Compound, System, Method, Remark, ΔE of ligand uptake [eV]
(100) facet of δ-ZnCl2, "reaction Zn(NMe2)* + Cl* + HNMe2(g) → Zn(NMe2)2* + HCl(g) at a top Zn atom (originally bonded to 4 Cl), 1.82 nm² supercell", RPBE//r2SCAN+rVV10, not checked against measurements, 1.49